Simulation summary

When a (112)-oriented surface of LaGa<sub>2</sub> (I4<sub>1</sub>/amd, No. 141) is calculated with r2SCAN, the surface formation energy is 0.95 J m⁻².

We ran r2SCAN on a (001)-oriented surface of NaNi<sub>2</sub>As<sub>2</sub> (C2/m, No. 12) (alternative termination, non-spin-polarized) and found that its surface formation energy is 0.53 J m⁻².

We ran r2SCAN on the (111) surface of AuBe (Pm-3m) and found that its surface formation energy is 1.15 J m⁻².

When a (001)-oriented surface of Ba<sub>2</sub>NiP (Amm2, No. 38) (ISPIN = 1) is calculated with r2SCAN, the surface formation energy is 0.33 J m⁻².

When a (10-12)-oriented surface of HoAuSi (P6<sub>3</sub>mc, No. 186) is calculated with r2SCAN, the surface formation energy is 1.25 J m⁻².

When a (110)-oriented surface of CaAu<sub>2</sub> (I4/mmm, No. 139) is calculated with r²SCAN+rVV10, the surface formation energy is 0.81 J m⁻².

We ran PBE on the (001) surface of CsRh2Pb6 (P4/mbm) and found that its surface formation energy is 0.18 J m⁻².

We ran r²SCAN+rVV10 on a (010)-oriented surface of Th<sub>3</sub>Si<sub>5</sub>Te (Ama2, No. 40) and found that its surface formation energy is 0.35 J m⁻².

When the (221) surface of TiRh3H (Pm-3m) is calculated with r²SCAN+rVV10, the surface formation energy is 2.78 J m⁻².

We ran r2SCAN on a (10-11)-oriented surface of Ta<sub>6</sub>CN<sub>2</sub> (P-31m, No. 162) and found that its surface formation energy is 3.01 J m⁻².

We ran r²SCAN+rVV10 on a (001)-oriented surface of Pd<sub>3</sub>PaSe<sub>4</sub> (P4<sub>2</sub>/mmc, No. 131) and found that its surface formation energy is 0.64 J m⁻².

When a (20-21)-oriented surface of Sm<sub>3</sub>Ni<sub>2</sub>RuAl<sub>3</sub> (P-62m, No. 189) (ISPIN = 1) is calculated with r2SCAN, the surface formation energy is 1.33 J m⁻².

We ran r²SCAN+rVV10 on a (111)-oriented surface of Ta<sub>2</sub>MoAu (Fm-3m, No. 225) and found that its surface formation energy is 2.73 J m⁻².

When a (10-10)-oriented surface of 2H-aluminum phosphide is calculated with r²SCAN+rVV10, the surface formation energy is 1.04 J m⁻².

We ran r²SCAN+rVV10 on the (001) surface of CsTlF2 (P21/m) and found that its surface formation energy is 0.22 J m⁻².

We ran r2SCAN on a (0001)-oriented surface of Er<sub>5</sub>Pt<sub>4</sub> (R-3m, No. 166) and found that its surface formation energy is 0.95 J m⁻².

We ran r2SCAN on the (100) surface of SrPtP (P21/c) and found that its surface formation energy is 0.72 J m⁻².

When the (010) surface of NaNb2O4 (Pmm2) (another cut) is calculated with r2SCAN, the surface formation energy is 0.97 J m⁻².

We ran r2SCAN on a (100)-oriented surface of Mg<sub>2</sub>Ga (I4/mmm, No. 139) and found that its surface formation energy is 0.63 J m⁻².

We ran r2SCAN on a (10-11)-oriented surface of titanium monosulfide (P-6m2, No. 187) and found that its surface formation energy is 1.57 J m⁻².

When a (0001)-oriented surface of Ta<sub>2</sub>In<sub>2</sub>C (R-3m, No. 166) is calculated with r2SCAN, the surface formation energy is 0.84 J m⁻².

We ran r2SCAN on a (100)-oriented surface of BaSi<sub>2</sub>P<sub>2</sub>ON<sub>6</sub> (Pmn2<sub>1</sub>, No. 31) (same facet, different termination) and found that its surface formation energy is 1.25 J m⁻².

When a (100)-oriented surface of CsBa<sub>4</sub>Pt<sub>4</sub>Au (Cm, No. 8) is calculated with PBE, the surface formation energy is 0.11 J m⁻².

We ran r2SCAN on a (001)-oriented surface of HfPt<sub>2</sub> (I4/mmm, No. 139) and found that its surface formation energy is 1.77 J m⁻².

We ran r²SCAN+rVV10 on the (0001) surface of Y6H8Se5 (R3m) and found that its surface formation energy is 0.40 J m⁻².

We ran r2SCAN on a (001)-oriented surface of BaPr<sub>3</sub>Ni<sub>4</sub> (P2<sub>1</sub>/m, No. 11) (ISPIN = 1) and found that its surface formation energy is 0.30 J m⁻².

When a (0001)-oriented surface of LaNi<sub>2</sub> (P6/mmm, No. 191) (ISPIN = 1) is calculated with PBE, the surface formation energy is 1.33 J m⁻².

When the (111) surface of CaPt3B (Pm-3m) is calculated with r²SCAN+rVV10 (remark: perhaps lowered by a distortion), the surface formation energy is 1.25 J m⁻².

We ran r²SCAN+rVV10 on the (010) surface of NbSn2 (Fddd) and found that its surface formation energy is 1.40 J m⁻².

We ran PBE on a (111)-oriented surface of KPt<sub>2</sub> (Fd-3m, No. 227) and found that its surface formation energy is 0.73 J m⁻².

When a (201)-oriented surface of KSiHS (Pnma, No. 62) is calculated with r²SCAN+rVV10 (remark: perhaps lowered by a distortion), the surface formation energy is 0.46 J m⁻².

We ran r2SCAN on a (116)-oriented surface of SrPd<sub>2</sub>As<sub>2</sub> (I4/mmm, No. 139) and found that its surface formation energy is 0.71 J m⁻².